{"compound": "body-centered tetragonal indium", "system": "(1 1 0) face, 14.6 Å thick film", "experiment": "In (I4/mmm): mean surface energy = 0.63 J/m² (generally measured just below the melting point)", "method": "GGA-PBE", "surface energy [J/m2]": 0.33}